Formula  Symmetry  System  Method  Remark  Result
PtCu2Al2  P3m1  (11-20) surface, 4.1 Å film  HISS+SOC  doubtful  electronic density of states near the Fermi level (within about 0.2 eV) 0.458 states/eV per atom
orthorhombic Sc2Pt4AlGe  Amm2  neutral Al(Pt) (next to 1 Al, 2 Ge, 4 Pt and 4 Sc), supercell of 24 atoms  TM  -  electronic density of states near the Fermi level (within about 0.4 eV) 0.352 states/eV per atom